We ran r²SCAN+rVV10 on a surface O atom (bonded to H and 2 Al; donating an H bond to I; 2.4 Å below the adsorbate-free surface's top heavy atom) beside reacted HI (split into I (with no bond to the surface) and H (on O)) on amorphous Al2O3 with 7.2 OH per nm² (coverage 0.90 per nm²) (remark: one small patch, and a learned potential made the glass; the surface is metastable, as it has a lower form; other products may be lower) and found that its r(O-H) is 1.00 Å, its min. O-Al bond distance is 1.78 Å, its longest O–Al bond length is 1.80 Å and its H···acceptor distance of the hydrogen bond donated to I is 2.38 Å. We ran r²SCAN+rVV10 on an O atom (in C6H20HfN3O3Sn; bonded to H and Sn; accepting an H bond from O) of the adsorbed product of the step Sn-O-H* + Hf(NMe2)4 → Sn-O-Hf(NMe2)3* + HNMe2 (earlier: SnCl4 binds at O-H and loses Cl as HCl, then H2O replaces the grafted group's Cl with OH, releasing HCl (three times)) on SiO₂(101) (α-cristobalite, single SiOH: 4.9 nm⁻²) (θ = 0.61 nm⁻²) (remark: the product may have lower forms) and found that its r(O-H) is 0.96 Å, its r(O-Sn) is 2.00 Å, its d(H···A) of the H-bond accepted from O is 1.70 Å and its height along the surface normal, measured from the adsorbate-free slab's topmost heavy atom is 1.2 Å. We ran r²SCAN+rVV10 on an O atom (bonded to H and C; donating an H bond to O) of intact adsorbed tBuCOOH on hydroxylated monoclinic HfO₂(1̄11) surface (2.3 terminal OH/nm², 2.3 bridging OH/nm²) (θ = 0.76 nm⁻²) (remark: at best metastable, as a reacted form is lower) and found that its r(O-H) is 1.09 Å, its r(O-C) is 1.28 Å, its H···acceptor distance of the hydrogen bond donated to O is 1.35 Å and its height along the surface normal, measured from the adsorbate-free slab's topmost heavy atom is 1.7 Å.